Simulation summary

| crystal | case | theory | remark | F_max, restoring force on the departing fragment [eV/Å] | Δz at F_max for the departing fragment [Å] |
|---|---|---|---|---|---|
| amorphous InGaZnO4 with surface OH, after rearrangement | recoil ejection of In from the surface, kick along the outward normal to the In atom, which has 6 In-O bonds to the surface and lies 2.19 Å below the highest atom, 1.16 nm² cell at 0 K, one trajectory after a recoil of 10.3 eV, the departing fragment being the kicked atoms with any ligands that hung on them, less any that have broken away | r2SCAN molecular dynamics | may be off, as the trajectory didn't conserve energy well; a learned potential made the glass | 4.07 | 0.66 |
| initially bare Mo(110), then modified (added N: 1.2 per nm²) | recoil ejection of MoN from the surface, kick along the outward normal to the group MoN as a whole with ligands that it shared with its neighbours, which has 10 Mo-Mo and 3 N-Mo bonds to the surface and whose Mo lies 1.10 Å below the highest atom, 0.84 nm² cell at 0 K, one trajectory after a recoil of 9.319 eV, the departing fragment being the kicked atoms with any ligands that hung on them, less any that have broken away | r2SCAN molecular dynamics | - | 6.33 | 0.63 |
| fluorinated bixbyite In2O3(111) (3.4 bridging F nm⁻²) | recoil ejection of InF from the surface, outward-normal kick to the whole InF group incl. shared ligands, 3 In-O, 2 In-F and 2 F-In bonds to the surface, In 1.50 Å below the highest atom, 1.78 nm² cell, 0 K, one trajectory, 12.94 eV recoil, departing fragment = kicked atoms plus ligands that stayed on them, minus any that broke away | r2SCAN molecular dynamics | - | 5.37 | 0.75 |
| initially bare monoclinic HfO2(-111), then modified (added HF: 0.8 per nm²) | recoil ejection of Hf from the surface, kick along the outward normal to the Hf atom, which has 6 Hf-O and 1 Hf-F bonds to the surface and lies 1.71 Å below the highest atom, 1.31 nm² cell at 0 K, one trajectory after a recoil of 25.3 eV, the departing fragment being the kicked atoms with any ligands that hung on them, less any that have broken away | r2SCAN molecular dynamics | - | 9.10 | 2.22 |
| AlN(0001) surface with F at three-quarter coverage with respect to the top Al layer | recoil ejection of AlF from the surface, single trajectory, E_recoil = 13.7 eV, AlF with its bridging ligands kicked collectively along the outward normal, 3 Al–N + 1 F–Al bonds to the surface, Al depth 1.81 Å below the top atom, cell area 1.00 nm², 0 K, leaving fragment = kicked atoms + ligands still attached − any lost | r2SCAN molecular dynamics | - | 6.75 | 1.06 |